Computed values

HSE06+D3 run on lead disulfide (PbS2) (#137) finished: energy of formation = 0.0 eV/atom
r2SCAN run on indium iridium oxide (InIrO4) (#65) finished: energy of formation = -1.2 eV/atom
r2SCAN+D4 run on Ge8TeSe7 (#2) finished: energy of formation = -0.2 eV/atom
r2SCAN run on Pd7Au4Hg (P-1) finished: energy of formation = -0.1 eV/atom
r2SCAN run on lanthanum uranium oxide (LaUO4) (#166) finished: energy of formation = -3.8 eV/atom
r2SCANh run on cubic indium(III) nitride finished: energy of formation = -0.1 eV/atom; vs measured: InN (P63mc): formation enthalpy = -4.8 kcal/mol, or -0.104 eV/atom (298 K)
r2SCAN run on lanthanum silver tin sulfide (La3AgSnS7) (#173) finished: energy of formation = -1.8 eV/atom
r2SCAN run on Ti4MoRe5 intermetallic (#123) finished: energy of formation = -0.4 eV/atom